Calculated properties

- C adatom defect in free-standing monolayer WS2 (2H phase): dielectric-dependent range-separated hybrid r2SCAN most stable charge with Fermi level in mid gap 0.00 e, highest stable charge 1 e, lowest stable charge -1 e
- (CH2)_S in free-standing monolayer 2H-MoS2: hybrid DFT (HSE06) most stable charge with Fermi level in mid gap 0.00 e, only stable charge 0.00 e